PBEsol at r2SCAN's lattice predicts that the lanthanum-silicon pair (La_Hf–Si_Hf) in monoclinic HfO₂ (charge -1, C1 symmetry, local vibrational mode: the 3rd highest of 3) (remark: its lab check passed, but had no case like this; the structure may be metastable in r2SCAN; may lie within the host's longitudinal optical band) has a ν_harm of 805 1/cm.
PBEsol at r2SCAN's lattice predicts that the indium-silicon pair (In_Ga–Si_Ga) in β-Ga₂O₃ (C2/m) (charge +1, at a 6-fold site of Ga and a 4-fold site of Ga, C1 symmetry, local vibrational mode: the 3rd highest of 4, mainly a stretch of O-Si) (remark: its lab check passed, but had no case like this) has a ν_harm of 837 1/cm.
r2SCAN+rVV10 predicts that the band of the bend of OH bonded to three Al (the lower in wavenumber of 2 such; 4 modes per cell) at the reacting site before the step O-H* + HfCl4 → O-HfCl3* + HCl on hydroxylated (1-102) face of α-Al₂O₃ with 4.1 singly coordinated and 4.1 multiply coordinated OH groups per nm² (1.2 nm² supercell) (remark: such values missed their lab check in r2SCAN+rVV10) has a harmonic vibrational frequency (intensity-weighted average) of 1109 1/cm and a harmonic wavenumber ν̃ of the deuterated analogue (D instead of H) of 801 1/cm.
RPBE at r2SCAN's lattice predicts that the vacancy-hydrogen pair (Vac_As–Hᵢ) in zincblende AlAs (F-43m) (charge -1, Cs symmetry, local vibrational mode: the highest of 5, mainly a stretch of Al-H) (remark: rough, as the stretch pulls hard on its neighbours) has a harmonic vibrational frequency (64-site supercell, single k-point) of 1704 1/cm.
rev-vdW-DF2 predicts that the band of the O-H stretch of weakly hydrogen-bonded OH bonded to Si (the lower in wavenumber of 2 such; one mode per cell) at the reacting site after the step Mg-O-H* + HfCl4 → Mg-O-HfCl3* + HCl (earlier: MgCp2 binds at O-H and loses Cp as CpH, then H2O replaces the grafted group's Cp with OH, releasing CpH) on α-cristobalite SiO₂(101) surface with 4.9 single silanol groups per nm² (1.6 nm² supercell) (remark: such values missed their lab check in r2SCAN+rVV10; the product may have lower forms) has a ν̃_harm of 3534 1/cm.
rev-vdW-DF2 predicts that the band of the rock of CH3 bonded to Mg and Si (mixed with the rock of CH3 bonded to Si; the higher in wavenumber of 2 such; one mode per cell) at the reacting site after the step SiMe3(NMe2) → SiMe3* + NMe2* on bare MgO(100) (1.4 nm² supercell) (remark: such values missed their lab check in r2SCAN+rVV10; the product may have lower forms) has a ν̃_harm of 837 1/cm.
DFT (PBEsol) predicts that the band of the in-plane vibration of H bonded to three Ru (the lower in wavenumber of 2 such; one mode per cell) at the reacting site after the step Pt(MeCp)Me3 → C9H15Pt* + H* (Pt(MeCp)Me3 dissociates at a C-H bond of the ring's methyl) on Ru(0001) covered by a quarter monolayer of hcp-hollow O in a (2×2) structure (1.0 nm² supercell) (remark: such values missed their lab check in r2SCAN+rVV10; the product may have lower forms) has a ν̃_harm of 749 1/cm.
RPBE at r2SCAN's lattice predicts that the boron-vacancy pair (B_Ga–Vac_Ga) in zincblende GaAs (F-43m) (charge -1, Cs symmetry, local vibrational mode: the 3rd highest of 3) has a harmonic vibrational frequency (64-site supercell, single k-point) of 493 1/cm.
rev-vdW-DF2 gives the band of the N-H stretch of weakly hydrogen-bonded NH2 bonded to Si (one mode per cell) at the reacting site after the step N-H* + HfI4 → N-HfI3* + HI on β-Si3N4(0001) with 6.0 NH2 and 6.0 NH per nm² (1.5 nm² cell) (remark: such values missed their lab check in r2SCAN+rVV10; the product may have lower forms) a ν̃_harm of 3315 1/cm.
r2SCAN+rVV10 gives the band of the O-H stretch of OH bonded to Ti (one mode per cell) on anatase TiO₂(001) with a terminal OH density of 4.7 nm⁻² (1.3 nm² supercell) (remark: such values missed their lab check in r2SCAN+rVV10; the real surface's full reconstruction is left out) a ν̃_harm of 3787 1/cm, a 0→1 transition wavenumber (Morse oscillator estimate) of 3602 1/cm and a harmonic wavenumber ν̃ of the deuterated analogue (D instead of H) of 2756 1/cm.
DFT (PBEsol) gives the band of the symmetric Si-H stretch of SiH3 bonded to Si (one mode per cell) at the reacting site after the step SiH3Cl(g) → SiH3* + Cl* (at the two atoms of one dimer (bare Si and bare Si)) on otherwise H-covered Si(001)-2×1 (2.4 nm² cell) (remark: the product may have lower forms) a ν̃_harm of 2131 1/cm.
DFT (r2SCAN) gives the boron-scandium pair (B_Ga–Sc_Ga) in wurtzite GaN (charge 0, Cs symmetry, local vibrational mode: the 4th highest of 6, in a phonon gap) (remark: its lab check passed, but had no case like this) a ν_harm of 453 1/cm and a harmonic vibrational frequency with the defect's ¹¹B replaced by ¹⁰B of 457 1/cm.